[r2SCAN+rVV10] amorphous Ta2O5 with 4.7 OH per nm², reaction Ru(tmm)(CO)3 → Ru(tmm)(CO)2* + CO (Ru(tmm)(CO)3 = tricarbonyl(trimethylenemethane)ruthenium) at a full inhibitor layer of butanethiol (bound by BuSH + OH* → C4H9S* + H2O; 3.1 per nm²), less one molecule per cell,, 1.27 nm² cell (remark: not checked against measurements; one patch of a glass that a learned potential made; the slab has a lower form): E(adsorbed products) − E(separated reactants) = 0.71 eV, ΔE, separated reactants → separated products = 1.00 eV
[r2SCAN+rVV10 with HSE06 band edges] hexagonal cadmium sulphide, Ni_Cd center (remark: less sure for a partly filled d or f shell; a charge may not be stable; this method missed its lab check): (0/−) acceptor level above the valence band = 2.17 eV, (0/−) acceptor level below the conduction band = 0.06 eV
[ωB97M-V//ωB97X-D3(BJ)] gas-phase cleavage of the parent ion CoOF2⁺ into the fragment ion CoF2⁺ and atomic O (remark: not checked against measurements; unsure, as CCSD(T) disagrees; spin-contaminated; lacks the spin-orbit correction): D(0 K) = 0.93 eV
[ωB97X-D3(BJ)] gaseous MoBr3⁺, triplet, cation of: molybdenum tribromide: zero-point energy E_ZP = 0.072 eV
[B2GP-PLYP-D3(BJ)//ωB97X-D3(BJ)] the gas-phase dissociative electron attachment e⁻ + Ti(SiH3)Cl3 → TiCl3 + SiH3⁻ (remark: not checked against measurements): thermochemical onset at 0 K = 0.61 eV
[PBEsol + Landauer transport] fcc Rh(111)/Rh(111) interface with 7.1 × 10¹⁴ B atoms/cm² between the two sides, bottom layer first, close-packed rows kept parallel, leads in twinned orientation (remark: the same calculation in r2SCAN missed its lab check on sharp joins of pure metals; an idealized interface): specific resistance = 0.566 fΩ m², ⟨R⟩, average electron reflection probability = 55.1 %, G/A (Landauer) = 0.9732 ×10¹⁵ S/m²
[rev-vdW-DF2 with HSE06 band edges] CuAu-ordered GaAlAs2 (space group P-4m2), interstitial Si, an ordered alloy, with the pure elements as reservoirs (remark: a lower state may be missing; not checked against measurements): ΔH_f (E_F = E_VBM + E_g/2) = 3.51 eV, q minimizing the formation energy E_f(q) at E_F = E_g/2 above the VBM = 0.00 e
[transition-state theory on rev-vdW-DF2//r2SCAN+rVV10] amorphous Si3N4, surface groups: 4.3 NH2/nm² + 4.3 NH/nm², reaction NH2* + Hhfac → hfac* + NH3 (Hhfac = hexafluoroacetylacetone (enol)), in-plane cell area 1.16 nm², pressure of the gas 10 Pa (remark: this method missed its lab check on sticking probabilities; a lower path may exist; its edge-sharing tetrahedra may be unusually reactive; one patch of a glass that a learned potential made; the slab has a lower form): Arrhenius activation energy of the reaction from the adsorbed state at 250 °C = 0.77 eV, log10 of the first-order rate constant for reaction of the adsorbed species, in s⁻¹, at 250 °C = 5.4, log10 of the reverse rate constant in s⁻¹ at 250 °C = 4.8, log10 of the reactive sticking probability at 250 °C = -6.8
[rev-vdW-DF2//r2SCAN+rVV10] a-SiO2 with an OH site density of 4.1 sites/nm², bis(ethylcyclopentadienyl)ruthenium adsorbed on a full inhibitor layer of hexamethyldisilazane (bound by SiMe3(NHSiMe3) + H* → SiC3H9* + SiC3H11N; 2.8 per nm²), less one molecule per cell,, cell footprint 1.45 nm² (remark: not checked against measurements; one patch of a glass that a learned potential made; the slab has a lower form): molecular ΔE_ads (negative for binding) = -0.66 eV
[HSE06 on r2SCAN+rVV10 geometries] Sc-Ta co-doped m-HfO2 (P21/c), 3.12 cat% Sc and 3.12 cat% Ta, stress-free, Hf30ScTaO64 SQS supercell, one configuration (remark: not checked against measurements): calculated VBM–CBM gap (counting any defect levels) = 5.25 eV
[harmonic transition-state theory on optB88-vdW//rev-vdW-DF2] reaction Ru(C2H4)Cp(CO)2* → RuCp(CO)2* + C2H4* on Ru(10-11) (remark: the same calculation in rev-vdW-DF2 missed its lab check on barriers; DFT didn't follow the whole path): 300 °C reverse rate constant per site at unit coverages, log10(k/s⁻¹) = 8.1
[r²SCAN] cubic InP (indium phosphide) (space group No. 216), under uniaxial tension along [210], all other stress components relaxed: relative change in volume ΔV/V_0 under 15% tensile strain = 5.2 %, relative change in volume ΔV/V_0 under 17.5% tensile strain = 5.7 %, relative change in volume ΔV/V_0 under 20% tensile strain = 6.0 %, relative change in volume ΔV/V_0 under 22.5% tensile strain = 5.9 %, relative change in volume ΔV/V_0 under 25% tensile strain = 4.9 %, relative change in volume ΔV/V_0 under 26.2% tensile strain = 4.2 %
[TASK] O vacancy with added 2 H near the interface of amorphous HfO2 on monolayer WSe2, z = 2.0 Å into amorphous HfO2, with z = 0 at interface 1 (remark: one site in one model; the passivant doesn't stay bonded at the defect; a nearby site is lower; a lower state of another sort isn't counted; an unsure charge correction; the same calculation in HSE06 missed its lab check): CTL (+4/+2) referenced to the VBM of single-layer WSe2 = 0.53 eV
[PBEsol ΔSCF on r2SCAN+rVV10 geometries] clean C54-TiSi2(001) slab, surface Ti atom (bonded to 8 Si, and to O of the adsorbate; 0.1 Å above the adsorbate-free surface's top heavy atom) beside intact adsorbed O2, adsorbed at an areal density of 0.64/nm² (remark: its lab check passed, but had no case like this; the thin slab distorts; the surface is metastable, as it has a lower form; its calibration, in a metal, may not carry over; at best metastable, as a reacted form is lower): binding energy of the Ti 2p3/2 photoemission line (zero at the Fermi level, calibrated using one measured line) = 454.13 eV
[HSE06 (partly with r2SCAN force constants) + T-matrix and Boltzmann transport] 3C-silicon carbide (space group No. 216), Al_C center, q = +1, 2 unpaired spins, without phonon-carrier scattering (remark: the same calculation in r2SCAN missed its lab check on dopants that give free carriers; the defect's scattering is probably a little low; leaves out scattering by the defect's spin or reorientation; may not be converged in the phonon mesh; rough, as it's largely extrapolated to long waves; rough, as its electronic state depends on the k-points): 300 K lattice thermal conductivity at a defect density of 1E21 cm-3 = 74.2 W/m·K
[PBE0-D3(BJ)] the gas-phase reaction TiCp2(NEtMe)2 → TiCp2(NEtMe) + NEtMe: R(Ti-N_LG) in the reactant, LG = leaving group = 1.971 Å, total Wiberg-Mayer bond order to the leaving ligand = 0.93, relaxed bond force constant k_relaxed for the bond that dissociates = 209 N/m, atoms-in-molecules (AIM) charge on the leaving ligand in the reactant = -0.51 e, vertical bond dissociation energy, electronic energy only = 255 kJ/mol
[RPBE] Σ33 (441)[1-10] symmetric tilt grain boundary in CsCl-type RuAl (remark: not checked against measurements): grain boundary energy per unit area = 1.507 J m⁻²
[rev-vdW-DF2] AlMe3 adsorbed on bare θ-TaN(0001), ending in Ta, not dissociated, surface concentration 1.12E14 cm-2 (remark: the same calculation in r2SCAN+rVV10 missed its lab check; counts from the monomer, though the vapour can be largely dimers; the surface is metastable, as it has a lower form; at best metastable, as a reacted form is lower in r2SCAN+rVV10): E_ads (negative for stable adsorption) = -2.19 eV
[r2SCAN+rVV10] hydroxylated monoclinic ZrO2(-111), with 4.5 bridging OH per nm², carrying the product of O-H* + Ru(EtCp)2 → O-Ru(EtCp)* + EtCpH, reaction Ru(EtCp)* + H2 → RuH* + EtCpH, 1.33 nm² cell (remark: the precursor's own reaction is doubtful): interatomic distance across the newly formed Ru–H bond in the relaxed product = 1.55 Å
[rev-vdW-DF2 with HSE06 band edges] hexagonal La2O3 (space group P-3m1), interstitial Mo, with the pure elements as reservoirs (remark: a lower state may be missing; not checked against measurements): ΔH_f (E_F = E_VBM + E_g/2) = 3.35 eV, q minimizing the formation energy E_f(q) at E_F = E_g/2 above the VBM = 2 e
[rev-vdW-DF2] Zr_S defect in a free-standing 1T-ZrS2 monolayer (remark: such values missed their lab check): (2+/+) double donor level above the valence band = 0.35 eV, (2+/+) double donor level below the conduction band = 0.79 eV, vacuum-referenced (+2/+1) charge transition level = -6.24 eV, (−/2−) double acceptor level above the valence band = 1.66 eV, (−/2−) double acceptor level below the conduction band = -0.52 eV, vacuum-referenced (-1/-2) charge transition level = -4.94 eV
[PBEsol ΔSCF on r2SCAN+rVV10 geometries] bare (10-10) face of AlN, C atom (bonded to 3 H and Al, and to Al of the surface) of intact adsorbed AlMe2Cl, adsorbed at an areal density of 1.08/nm² (remark: not checked against measurements; at best metastable, as a reacted form is lower): C 1s core-electron binding energy shift (ΔCEBE) relative to C attached to 3 H and Al in an isolated (CH3)2AlCl molecule = -0.65 eV
[rev-vdW-DF2//r2SCAN+rVV10] MgO (100) surface, no adsorbates, reaction Mg* + CF3COOH(g) → Mg(CF3COO)* + H* (on O) at a top Mg atom (originally bonded to 5 O), simulation cell with a 1.41 nm² cross-section parallel to the surface (remark: not checked against measurements): reaction energy of the ligand's uptake = -1.66 eV
[r²SCAN] am-InGaZnO4, O atom (bonded to 2 In and 1 Ga; 2.80 Å from the defect) at an O vacancy (charge 0; the missing O was bonded to 2 In and 1 Ga; nearest metals In at 1.9 Å, In at 1.9 Å, Ga at 3.0 Å, In at 3.1 Å and Ga at 3.5 Å) (remark: not checked against measurements; a learned potential made the glass; with the core hole its sign may differ): initial-state chemical shift of the O 1s binding energy from its mean in the defect-free film = -0.17 eV, initial-state O 1s core-level binding energy shift relative to the same atom in the defect-free structure = 0.22 eV
[ωB97X-D3(BJ)] gaseous NH2SiH2NHSiH2NH2: dipole moment = 1.36 D
[LAK on r2SCAN geometries] amorphous mixed oxide of indium, gallium and zinc in the atomic proportions 4:1:1, O atom (bonded to 3 In and 1 Ga; 2.48 Å from the defect) at an O vacancy (charge 0; the missing O was bonded to 2 In and 2 Ga; nearest metals Ga at 1.5 Å, Ga at 1.7 Å, In at 2.3 Å, In at 2.4 Å and Ga at 3.4 Å) (remark: such values missed their lab check; a learned potential made the glass; the structure isn't a minimum in HSE06): NQCC C_Q for ¹⁷O = 2.86 MHz
[transition-state theory on RPBE with r2SCAN+rVV10's prefactor] a single Ru adatom on Cu(111) with Mg in a quarter of its top layer (remark: not checked against measurements; functionals disagree on its spin; the added element's arrangement is assumed): hopping rate per path in the easiest direction at 25 °C = 3.4 s⁻¹, hopping rate per path in the easiest direction at 100 °C = 870 s⁻¹, hopping rate per path in the easiest direction at 250 °C = 480000 s⁻¹, hopping rate per path in the easiest direction at 400 °C = 1.6e+07 s⁻¹
[transition-state theory on r2SCAN+rVV10] bare WC(0001), ending in W, bis(ethylcyclopentadienyl)ruthenium adsorbed, cell footprint 0.88 nm² (remark: not checked against measurements; crowded by its periodic images; the adsorbed molecule has a nearly broken bond): E_a(molecular desorption, 250 °C) in the Arrhenius rate law = 3.41 eV, log₁₀ of the Arrhenius prefactor for desorption of the intact molecule, in s⁻¹, at 250 °C = 18.9, common logarithm of k_des in s⁻¹ for the molecularly adsorbed species leaving intact at 150 °C = -21.7, common logarithm of k_des in s⁻¹ for the molecularly adsorbed species leaving intact at 250 °C = -13.9, common logarithm of k_des in s⁻¹ for the molecularly adsorbed species leaving intact at 350 °C = -8.7, common logarithm of k_des in s⁻¹ for the molecularly adsorbed species leaving intact at 450 °C = -4.9
[r2SCAN+rVV10] SiCl2/NiSi(010), clean surface, Pnma setting (b shortest), not dissociated, surface concentration 0.89E14 cm-2 (remark: the thin slab distorts; the surface is metastable, as it has a lower form; at best metastable, as a reacted form is lower in r2SCAN+rVV10): energy cost of deforming the surface to its adsorbed geometry = 0.21 eV, ΔE_def of the adsorbate = 0.06 eV, interaction energy between the distorted adsorbate and distorted surface = -3.52 eV, change in nonlocal dispersion energy on adsorption = -0.35 eV, change in vibrational zero-point energy (ZPE) due to adsorption = 0.05 eV, top harmonic vibrational wavenumber of the adsorbate = 560 cm^-1
[HSE06 ΔSCF on r2SCAN+rVV10 geometries] unpassivated silicon (100) in the p(2×2) tilted-dimer structure, C atom (bonded to 3 H and N; one of 8 alike) of intact adsorbed Sn(NMe2)4, adsorbed at an areal density of 0.85/nm² (remark: not checked against measurements; at best metastable, as a reacted form is lower): shift in C 1s binding energy from that of C bonded to 3 H and N in tetrakis(dimethylamido)tin(IV) vapour = -0.71 eV
[rev-vdW-DF2] adsorbed CH3NC on Co/Si-terminated CoSi(100): shortest interfacial C–Co bond, adsorbate C to surface Co = 1.79 Å, largest C-N bond length inside the adsorbate = 1.41 Å, d_C–H of the adsorbed species = 1.10 Å
[r2SCAN-D4//ωB97X-D3(BJ)] gas-phase electron–BCl2(NCO) collision process yielding the BCl(NCO)⁺ fragment ion, a neutral Cl atom and 2 free electrons (remark: not checked against measurements): thermochemical onset at 0 K = 12.02 eV